First-principles data

Task: estimate the DFT-HSE06 result for Mo2Ru3Ni [P-6m2].
Answer: volume 13.9 Å³/atom